{"formula": "isolated neutral Ne–Ti atom pair", "case": "unrestricted formalism, lowest electronic state obtained", "xc": "scalar-relativistic ωB97M-V", "remark": "unlike r2SCAN's", "number of unpaired electrons (nα − nβ) at r = 2.6 Å": 2, "number of unpaired electrons (nα − nβ) at r = 2.8 Å": 2}
{"formula": "polar orthorhombic (Pca21) Hf0.5Zr0.5O2", "case": "(001) film, -3% biaxial strain, one Hf16Zr16O64 SQS", "xc": "r2SCAN+rVV10", "remark": "not checked against measurements", "a-axis length [Å]": 5.093, "cell length b [Å]": 4.889, "c-axis lattice constant [Å]": 5.169}
{"formula": "4H-SiC", "sg": "P63mc", "case": "B on Si's site next to a vacancy of Si, on the hexagonal site of Si and the hexagonal site of Si, net spin 1 μB at charge 0 and 0 μB at charge -1", "xc": "DD-r2SCAN", "remark": "the same atoms are lower as another defect; may be a broken-symmetry spin state; the spin is unsure; such values missed their lab check", "energy released on relaxing charge state 0 from the equilibrium geometry of charge state -1 to its own [eV]": 0.45, "Huang–Rhys factor for lattice relaxation after the charge-state change -1 → 0, evaluated in charge state 0": 9.9, "effective phonon energy ħΩ in charge state 0, along the 0/-1 configuration coordinate [meV]": 39, "energy released on relaxing charge state -1 from the equilibrium geometry of charge state 0 to its own [eV]": 0.68, "Huang–Rhys factor for lattice relaxation after the charge-state change 0 → -1, evaluated in charge state -1": 11, "effective phonon energy ħΩ in charge state -1, along the 0/-1 configuration coordinate [meV]": 59}
{"formula": "isolated neutral Ar–Fe atom pair", "case": "unrestricted formalism, lowest electronic state obtained", "xc": "scalar-relativistic r2SCAN", "spin-squared expectation value ⟨S²⟩ at 0.5 Å": 0.00, "spin-squared expectation value ⟨S²⟩ at 0.6 Å": 0.00, "spin-squared expectation value ⟨S²⟩ at 0.7 Å": 0.00, "spin-squared expectation value ⟨S²⟩ at 0.8 Å": 0.00, "spin-squared expectation value ⟨S²⟩ at 0.9 Å": 0.00, "spin-squared expectation value ⟨S²⟩ at 1 Å": 2.01}
{"formula": "NH2/OH/NH-terminated amorphous Si2N2O (1.7, 3.4 and 3.4 groups/nm², respectively)", "case": "reaction O-H* + MoCl5 → O-MoCl4* + HCl, cell footprint 1.18 nm²", "xc": "HSE06-D3(BJ)//r2SCAN+rVV10", "remark": "r2SCAN+rVV10 missed its lab check on barriers; includes a surface proton's move; its edge-sharing tetrahedra may be unusually reactive; one patch of a glass that a learned potential made; the products lie above the transition state; the saddle may be that of another motion; the slab has a lower form", "reaction barrier from the adsorbed state [eV]": 0.60}
{"formula": "wurtzite-phase GaN", "case": "(0001) growth plane, +2% biaxial strain", "xc": "r2SCAN+rVV10", "mean Bader charge on Ga atoms [e]": 1.66, "mean Bader charge on N atoms [e]": -1.66}
{"formula": "Cu(111) slab, initially bare, with F surface coverage of 9.1 atoms per square nanometre", "case": "removal of one surface atom as CuF2(g), simulation cell with a 0.66 nm² cross-section parallel to the surface", "xc": "r2SCAN+rVV10", "remark": "not checked against measurements; an upper bound", "E_removal (easiest site found, any ligands from the surface) [eV]": 3.92}
{"formula": "ion-pair dissociation of gaseous InO into In⁺ and O⁻ by electron impact", "xc": "r2SCAN-D4//ωB97X-D3(BJ)", "remark": "not checked against measurements", "0 K thermochemical threshold energy [eV]": 7.90}
{"formula": "isolated neutral K–Os atom pair", "case": "energy: CM frame, scattering: classical, potential: repulsive part, state: lowest found", "xc": "scalar-relativistic CCSD(T)", "remark": "not checked against measurements", "momentum-transfer cross section at 100 eV [Å²]": 4.20, "momentum-transfer cross section at 300 eV [Å²]": 2.64, "momentum-transfer cross section at 1000 eV [Å²]": 1.46}
{"formula": "RhF* → Rh* + F* on B-precovered Rh(111) (23.8 B/nm²)", "case": "1.01 nm² of surface per periodic cell", "xc": "RPBE//rev-vdW-DF2", "remark": "this method puts whole depositions too far uphill; the surface itself rearranges; a bond is so stretched that an adsorbate may be little more than its pieces; the layer rearranges into a lower form than its reference; an adsorbed state may be short-lived; the layer has a lower arrangement that the search missed", "ΔE of reaction with adsorbates at infinite separation [eV]": -1.66}
{"formula": "wurtzite aluminum nitride", "case": "W atom occupying an Al lattice site, q = +3, defect density 1×10²⁰ cm⁻³, without phonon-carrier scattering", "xc": "r2SCAN + T-matrix and Boltzmann transport", "remark": "this method missed its lab check on dopants that give free carriers", "mean rate of pure mass-difference scattering of phonons by defects at 2 THz [ns⁻¹]": 7.1, "mean rate of pure mass-difference scattering of phonons by defects at 3 THz [ns⁻¹]": 120, "mean rate of pure mass-difference scattering of phonons by defects at 4 THz [ns⁻¹]": 550, "mean rate of pure mass-difference scattering of phonons by defects at 6 THz [ns⁻¹]": 89, "mean rate of pure mass-difference scattering of phonons by defects at 8 THz [ns⁻¹]": 56, "mean rate of pure mass-difference scattering of phonons by defects at 12 THz [ns⁻¹]": 76}
{"formula": "Si adatom layer on the (110) face of molybdenum", "case": "1.12 nm² of surface per periodic cell", "xc": "RPBE//rev-vdW-DF2", "mean reaction energy per adsorbate for forming the adlayer from SiH4(g) and H2(g), at 16.9 nm⁻² [eV]": -0.53}
{"formula": "α-cristobalite SiO2(101) surface with a single-silanol density of 4.9 nm⁻²", "case": "reaction Hf-O-H* + TiCl4 → Hf-O-TiCl3* + HCl (next cycle's ligand exchange; following O-H* + HfCl4 → O-HfCl3* + HCl and then O-HfCl3* + H2O → O-HfCl2(OH)* + HCl and then O-HfCl2(OH)* + H2O → O-HfCl(OH)2* + HCl and then O-HfCl(OH)2* + H2O → O-Hf(OH)3* + HCl; the grafted Hf is bonded to one O and one OH of the surface), cell cross-section 1.63 nm² parallel to the surface", "xc": "r2SCAN+rVV10", "remark": "this method missed its lab check on barriers; a lower path may exist; other bonds change too", "reaction barrier referenced to the starting point of the path [eV]": 1.12, "apparent activation energy (TS relative to the separated reactants) [eV]": -0.37, "reverse reaction barrier relative to the adsorbed product state [eV]": 0.19, "effective energy barrier including the desorption step (largest climb from any state to any later state) [eV]": 1.23}
{"formula": "dissociative electron attachment to gas-phase SnF2Cl yielding SnF2⁻ + Cl", "xc": "B2GP-PLYP-D3(BJ)//ωB97X-D3(BJ)", "remark": "not checked against measurements", "0 K thermochemical threshold energy [eV]": 0.41}
{"formula": "amorphous InGaZnO4 cooled from the melt at 3 K/ps", "case": "In atom (bonded to 6 O at 2.14 to 2.29 Å), defect-free, melt-quenched sample 8", "xc": "r2SCAN", "remark": "such values missed their lab check, which had only other elements; a learned potential made the glass", "¹¹⁵In quadrupole coupling C_Q (eQV_zz/h) [MHz]": 135, "asymmetry ηQ of the quadrupole coupling tensor": 0.51}
{"formula": "bare TiN(100)", "case": "ordered monolayer of the thiol C18H38S (R-SH → RS* + ½ H2, R = octadecyl), 4.48 molecules per nm², 2 per cell", "xc": "optB88-vdW on rev-vdW-DF2 geometries", "remark": "not checked against measurements", "grafting energy per molecule from the vapour onto the ungrafted surface (favourable when negative) [eV]": -3.40}